Calculated properties

At the HSEsol level, RuO2(110) in P42/mnm (9.5 Å film) shows a D(E) averaged from about 0.2 eV below to about 0.2 eV above E_F of 0.469 states/eV per atom.
According to r2SCAN-L, TiTaIn2(110) in P4/mmm (6.2 Å film) has a D(E) averaged from about 0.2 eV below to about 0.2 eV above E_F of 1.001 states/eV per atom.